{"compound": "α-Al2O3", "space_group": "R-3c, no. 167", "system": "aluminum-site rhodium, charge -1, spin 1/2, about C1 symmetry", "method": "hybrid DFT (HSE06)", "net spin on all the Al atoms [electrons]": 0.00, "net spin on all the O atoms [electrons]": 0.23, "net spin on all the Rh atoms [electrons]": 0.77}
{"compound": "2H-AlN", "system": "aluminum-site sodium, charge +2, spin 1, about C3v symmetry", "method": "r2SCAN on HSE06 geometries", "remark": "the ground state is unsure; may be spin-contaminated", "net spin on all the Al atoms [electrons]": 0.01, "net spin on all the N atoms [electrons]": 1.92, "net spin on all the Na atoms [electrons]": 0.07}